First-principles data

Formula, Space group, System, Method, Result
Ca4Se3S, P2/c, at 300 K, r2SCAN+rVV10, cubic-to-harmonic force ratio in percent at classical thermal displacements 17; percentage contribution of four-phonon processes to the scattering of heat-carrying phonons 7
NASICON-type CsZr2(PO4)3, -, 300 K, r2SCAN, cubic-to-harmonic force ratio in percent at classical thermal displacements 13; percentage contribution of four-phonon processes to the scattering of heat-carrying phonons 23; percent of lattice heat conduction due to interband phonon tunneling 27
BaNd2PdO5, P4/mbm, 600 K, r2SCAN, cubic-to-harmonic force ratio in percent at classical thermal displacements 22; percentage contribution of four-phonon processes to the scattering of heat-carrying phonons 18; percent of lattice heat conduction due to interband phonon tunneling 31
Pd2P2O7, C2/c, 600 K, r2SCAN, cubic-to-harmonic force ratio in percent at classical thermal displacements 18; percentage contribution of four-phonon processes to the scattering of heat-carrying phonons 41; percent of lattice heat conduction due to interband phonon tunneling 17
RbMgBO3, P2_13, 300 K, r2SCAN, cubic-to-harmonic force ratio in percent at classical thermal displacements 14; percentage contribution of four-phonon processes to the scattering of heat-carrying phonons 8; percent of lattice heat conduction due to interband phonon tunneling 15
CuTa2O6, P-1, 600 K, r2SCAN, cubic-to-harmonic force ratio in percent at classical thermal displacements 20; percentage contribution of four-phonon processes to the scattering of heat-carrying phonons 11; percent of lattice heat conduction due to interband phonon tunneling 9
MgCoSiO4, Pnma, at 600 K, r2SCAN+U, cubic-to-harmonic force ratio in percent at classical thermal displacements 19; percentage contribution of four-phonon processes to the scattering of heat-carrying phonons 10; percent of lattice heat conduction due to interband phonon tunneling 17
SiSeS, P2_1/c, 300 K, r2SCAN+rVV10, cubic-to-harmonic force ratio in percent at classical thermal displacements 16; percentage contribution of four-phonon processes to the scattering of heat-carrying phonons 14; percent of lattice heat conduction due to interband phonon tunneling 2
Ca2V2O7, C2/m, 300 K, r2SCAN, cubic-to-harmonic force ratio in percent at classical thermal displacements 15; percentage contribution of four-phonon processes to the scattering of heat-carrying phonons 22; percent of lattice heat conduction due to interband phonon tunneling 12
pyrite-type MgTe2, -, 600 K, r2SCAN+rVV10, cubic-to-harmonic force ratio in percent at classical thermal displacements 29; percentage contribution of four-phonon processes to the scattering of heat-carrying phonons 31; percent of lattice heat conduction due to interband phonon tunneling 7
Sr2CoO2Cl2, I4/mmm, 300 K, r2SCAN+U, cubic-to-harmonic force ratio in percent at classical thermal displacements 17; percentage contribution of four-phonon processes to the scattering of heat-carrying phonons 10; percent of lattice heat conduction due to interband phonon tunneling 5
Dy3BeCrS7, P6_3, 600 K, r2SCAN, cubic-to-harmonic force ratio in percent at classical thermal displacements 24; percentage contribution of four-phonon processes to the scattering of heat-carrying phonons 9; percent of lattice heat conduction due to interband phonon tunneling 23
B4C, Cm, 300 K, r2SCAN, cubic-to-harmonic force ratio in percent at classical thermal displacements 12; percentage contribution of four-phonon processes to the scattering of heat-carrying phonons 1; percent of lattice heat conduction due to interband phonon tunneling 0.00
PdSiS3, C2/m, 300 K, r2SCAN+rVV10, cubic-to-harmonic force ratio in percent at classical thermal displacements 16; percentage contribution of four-phonon processes to the scattering of heat-carrying phonons 11; percent of lattice heat conduction due to interband phonon tunneling 1
Li2NiO3, C2/m, 300 K, r2SCAN+U, cubic-to-harmonic force ratio in percent at classical thermal displacements 15; percentage contribution of four-phonon processes to the scattering of heat-carrying phonons 13; percent of lattice heat conduction due to interband phonon tunneling 5
ordered Sn0.75Ge0.25S, Pm, 300 K, r2SCAN+rVV10, cubic-to-harmonic force ratio in percent at classical thermal displacements 21; percentage contribution of four-phonon processes to the scattering of heat-carrying phonons 9; percent of lattice heat conduction due to interband phonon tunneling 5
Tl6TeO12, R-3, 300 K, r2SCAN, cubic-to-harmonic force ratio in percent at classical thermal displacements 16; percentage contribution of four-phonon processes to the scattering of heat-carrying phonons 13; percent of lattice heat conduction due to interband phonon tunneling 15
IrAsS, Pca2_1, 600 K, r2SCAN, cubic-to-harmonic force ratio in percent at classical thermal displacements 14; percentage contribution of four-phonon processes to the scattering of heat-carrying phonons 4; percent of lattice heat conduction due to interband phonon tunneling 0.00
rock salt MnN, Fm-3m, 600 K, r2SCAN, cubic-to-harmonic force ratio in percent at classical thermal displacements 24; percentage contribution of four-phonon processes to the scattering of heat-carrying phonons 11; percent of lattice heat conduction due to interband phonon tunneling 2
KCr3S5, C2/m, at 300 K, r2SCAN, cubic-to-harmonic force ratio in percent at classical thermal displacements 16; percentage contribution of four-phonon processes to the scattering of heat-carrying phonons 13; percent of lattice heat conduction due to interband phonon tunneling 4
MgIn2SnO6, R3, 600 K, r2SCAN, cubic-to-harmonic force ratio in percent at classical thermal displacements 22; percentage contribution of four-phonon processes to the scattering of heat-carrying phonons 7; percent of lattice heat conduction due to interband phonon tunneling 9
Er3O2F5, Pnma, at 600 K, r2SCAN, cubic-to-harmonic force ratio in percent at classical thermal displacements 21; percentage contribution of four-phonon processes to the scattering of heat-carrying phonons 25; percent of lattice heat conduction due to interband phonon tunneling 41
MnGeO3 ilmenite, -, 600 K, r2SCAN+U, cubic-to-harmonic force ratio in percent at classical thermal displacements 18; percentage contribution of four-phonon processes to the scattering of heat-carrying phonons 11; percent of lattice heat conduction due to interband phonon tunneling 12
zeta-V2O5, -, 300 K, r2SCAN, cubic-to-harmonic force ratio in percent at classical thermal displacements 15; percentage contribution of four-phonon processes to the scattering of heat-carrying phonons 17; percent of lattice heat conduction due to interband phonon tunneling 11